Compound  System  Functional  Remark  Nearest-neighbour distance dNN of La (neighbour: S), charge -1 [Å]  Distance of the La atom from the lattice site, charge -1 [Å]
2H-MoS2  lanthanum atom occupying a molybdenum lattice site  r²SCAN+rVV10  this charge state isn't settled  2.68  0.02